Calculated properties

r2SCAN run on VIr₅P (space group P4/mmm, No. 123) finished: shear modulus = 175.4 GPa, Young's modulus = 445 GPa
r2SCAN run on LaNi₃B (space group Imma, No. 74) finished: shear modulus = 51 GPa, Young's modulus = 135 GPa
r²SCAN+rVV10 run on CsCuUTe₃ (space group Cmcm, No. 63) finished: shear modulus = 15 GPa, Young's modulus = 39 GPa
PBE run on CrB (space group Pnma, No. 62) finished: shear modulus = 175.2 GPa, Young's modulus = 440 GPa